DFT results

With HSE06 on r²SCAN geometries, we obtain for an In atom (bonded to 5 O; to 6 O without the defect; 2.23 Å from the defect) at an O vacancy (charge +2; the missing O was bonded to 2 In and 2 Ga; nearest metals In at 2.1 Å, Ga at 2.2 Å, In at 2.2 Å, Ga at 2.5 Å and Ga at 3.7 Å) in In-Ga-O in the amorphous phase (In:Ga at. ratio 2:1) (remark: such values missed their lab check, which had only other elements; a learned potential made the glass; the sign means little, as η is near 1) a quadrupole coupling C_Q of ¹¹⁵In of 274 MHz.
Calculations on an In atom (bonded to 6 O; 2.87 Å from the defect) at interstitial H (charge -1; as a hydroxyl; nearest metals Zn at 2.5 Å, In at 2.5 Å, Zn at 2.5 Å, In at 2.9 Å and Zn at 3.1 Å) in In-Zn-O in the amorphous phase (In:Zn at. ratio 2:1) with r2SCAN meta-GGA (remark: such values missed their lab check, which had only other elements; a learned potential made the glass; it may ionize in a larger cell; metals trap two of the electrons, and in HSE06 such forms are almost never as stable as charge +1) yield a quadrupole coupling C_Q of ¹¹⁵In of -216 MHz and a field-gradient asymmetry η of 0.44.